Calculated properties

compound  case  method  remark  result
amorphous 2:3:1 indium-gallium-zinc oxide  O atom (bonded to 3 Ga and 1 Zn at 1.85 to 2.22 Å), non-defective cell, melt-quench realization 1  r²SCAN  such values missed their lab check; a learned potential made the glass  quadrupole coupling C_Q of ¹⁷O 3.34 MHz; field-gradient asymmetry η 0.72
amorphous 2:2:1 indium-gallium-zinc oxide  O atom (bonded to 1 In and 2 Ga; 3.76 Å from the defect) at interstitial H (charge -1; as a hydroxyl; nearest metals Ga at 2.7 Å, In at 2.7 Å, In at 2.8 Å, In at 2.9 Å and In at 3.1 Å)  HSE06 on r2SCAN geometries  such values missed their lab check; a learned potential made the glass; metals trap two of the electrons, and in HSE06 such forms are almost never as stable as charge +1  quadrupole coupling C_Q of ¹⁷O 4.73 MHz